DFT results

Task: estimate the PBEsol result for AgCu3O2 in R-3m.
Answer: hole effective mass (harmonic mean over directions) 0.479 m_e, Voigt–Reuss–Hill shear modulus 10.69 GPa, aggregate Young's modulus Y (VRH) 30.83 GPa, stiffness matrix element C11 108.7 GPa and stiffness matrix element C12 69.50 GPa

Q: What does PBE give for rock salt SrTe (+1.6% (001) biaxial strain, out-of-plane dimension fixed)?
A: The hole effective mass (harmonic mean over directions) is 0.354 m_e, the E(ε) − E(0) is 5.688 meV/atom and the mean in-plane stress (negative in compression) is 1.331 GPa.

Q: What does PBEsol+D3 give for a freestanding sheet of GaTe (+1% in-plane uniaxial strain perpendicular to the shortest lattice vector)?
A: The hole effective mass (harmonic mean over directions) is 0.322 m_e.

Q: What does PBEsol give for LiAgTa2O6 in No. 155 (+1.5% (0001) biaxial strain) (remark: doubtful)?
A: The hole effective mass (harmonic mean over directions) is 1.972 m_e.

Task: estimate the rev-vdW-DF2 result for Sn2OF2 in C2/m (+1% biaxial strain in the (001) plane) (remark: doubtful: the k-points may have missed a band edge, or a crossing of bands).
Answer: hole effective mass (harmonic mean over directions) 1.047 m_e

Task: estimate the PBE result for In3AlP2As2 in No. 160.
Answer: hole effective mass (harmonic mean over directions) 0.084 m_e

Task: estimate the PBE result for wurtzite AlN in P63mc (-1% biaxial strain in the (10-10) plane).
Answer: hole effective mass (harmonic mean over directions) 0.664 m_e, E(ε) − E(0) 2.721 meV/atom and mean in-plane stress (negative in compression) -4.020 GPa

Task: estimate the PBE result for ScGaO3 in No. 155 (lattice fixed to that of InGaO3) (remark: doubtful).
Answer: hole effective mass (harmonic mean over directions) 1.224 m_e

Task: estimate the rSCAN result for WMoSe2Te2 in No. 187 (+1.5% (0001) biaxial strain) (remark: doubtful: the gap is so narrow that the bands may be inverted).
Answer: hole effective mass (harmonic mean over directions) 0.591 m_e

Task: estimate the LDA result for InGaAlN3 in No. 156 (-2.25% (0001) biaxial strain).
Answer: hole effective mass (harmonic mean over directions) 0.399 m_e

Task: estimate the PBE+D3(BJ) result for thenardite-type Ag2SO4 (remark: doubtful).
Answer: hole effective mass (harmonic mean over directions) 1.280 m_e

Task: estimate the PBEsol result for CsNbWO6 in No. 74 (+4.5% (100) biaxial strain) (remark: doubtful).
Answer: hole effective mass (harmonic mean over directions) 1.700 m_e